compound & case & method & remark & segregation energy from a substitutional site in bulk Cu (negative if bound) (most stable site) [eV] \\
\hline
Ni solute at the Σ13 (320)/[001] symmetrical tilt grain boundary of fcc Cu & one segregated atom for every 0.69 nm² of boundary & r²SCAN & this method missed its lab check & 0.00 \\